Simulation summary

crystal, space group, system, theory, remark, result, experiment
GaSe, -, sheet, HSE03, -, electron affinity χ 3.74 eV, -
Ag, -, -, PBEsol, -, C44 53.74 GPa, "C44 46.1 GPa (A1, single crystal, 298 K, adiabatic)"
O1 Sr1, P4/nmm, -, rev-vdW-DF2, doubtful: the cell is unstable against strain in DFT, bulk modulus K 43 GPa, "O1 Sr1 (halite, Fm-3m): bulk modulus 91 GPa (298 K, isothermal)"
Ba1 Pd2 Sb2, P4/mmm, -, PET-OMat-S (machine-learned potential), -, bulk modulus K 56 GPa, -
Al1 In1 N3 Y1, P3m1, lattice parameters set to ScInAlN3 values, PBE, -, calculated Eg^dir 1.802 eV, -
Ca2 Fe2 Ge1 O7, P-42_1m, -, PBE+U, -, unit-cell edge length a 8.020 Å; unit-cell parameter c 5.297 Å, -
HgZnSeTe, P3m1, +1.5% biaxial strain in the (11-20) plane, PBEsol, -, total energy per atom referenced to zero strain 3.092 meV per atom; mean in-plane stress σ∥ (positive = tensile) 1.227 GPa, -
Co1 Ge2 Ni1 Si2, R-3m, -, PBEsol, -, formation energy -0.38 eV/atom, -